First-principles data

formula  symmetry  system  functional  remark  result
cubic TaNbVW  F-43m, No. 216  -  r2SCAN  -  energy of formation -0.01 eV per atom
In4GaAs3Sb2  R3m  -  r2SCAN+rVV10+SOC  doubtful: it includes the strain energy of another functional's geometry  energy of formation -0.24 eV per atom
MnFe2Si  Fm-3m  Ru substituting for Fe, 1 in 16  r2SCAN  doubtful  substitution energy -1.02 eV
monoclinic ZrVSe4  P21, No. 4  -  PBEsol+DMFT  -  largest lasting moment of a d shell in the paramagnet 1.272 μB; largest instantaneous moment of a d shell 2.079 μB; mass enhancement of the quasiparticles 2.914
cubic NaBaHgBi  F-43m, No. 216  -  HSE06  -  energy of formation -0.70 eV per atom
VMoP2  P-3m1  -  MS1  -  volume 13.7 Å³ per atom
RuFeP4  P2/m  neutral Ru vacancy, 24-atom cell, from the pure elements  HSE06  doubtful: it includes the strain energy of another functional's geometry  defect formation energy 5.29 eV
rhombohedral CdSnAsSb  R3m, No. 160  -  PBEsol  -  bulk modulus 45 GPa
tetragonal CaAlSi  I41md, No. 109  -  SevenNet-0 (machine-learned potential)  -  elastic constant C44 16.49 GPa; Poisson's ratio (Hill average) 0.339; longitudinal speed of sound in a polycrystal 5.689 km/s; transverse speed of sound in a polycrystal 2.806 km/s; elastic Debye temperature 333.8 K
monoclinic Mg2Zn2Se3Te  Cm, No. 8  -  MACE-MPA-0 (machine-learned potential)  without LO-TO splitting  top optical phonon 274 cm⁻¹
tetragonal Pt8Cu  I4/mmm, No. 139  neutral antisite copper on the platinum sublattice (CuPt) (next to 2 Cu and 10 Pt), 27 atoms per supercell  PBEsol  -  density of states within about 0.4 eV of the Fermi level 1.255 states/eV per atom
tetragonal GaSnBi  I4mm, No. 107  -  HSE06  -  calculated band gap 0.00 eV
V2Pd  Fd-3m  neutral Pd vacancy, 24-atom cell  AM05  -  density of states within about 0.4 eV of the Fermi level 1.009 states/eV per atom
CoPdO3  R-3  neutral O interstitial, 40-atom cell, from the pure elements  PBEsol  -  defect formation energy 2.34 eV
orthorhombic Rh6SnPb  Cmmm, No. 65  -  r2SCAN  -  bulk modulus 212 GPa
monoclinic Ge2Si3C3  Pm, No. 6  -  GFN1-xTB (tight binding)  -  density of states within about 0.4 eV of the Fermi level 0.196 states/eV per atom